We ran HSE06, with r²SCAN's spin-orbit correction on BiSe2 in C2/m and found that its computed band gap Eg in the photovoltaic cell is 0.77 eV.
When rocksalt ScN in Fm-3m, #225 is calculated with HSE06, without spin-orbit coupling, the computed band gap Eg in the photovoltaic cell is 0.92 eV. Experimentally, it has a band gap of 0.9 eV.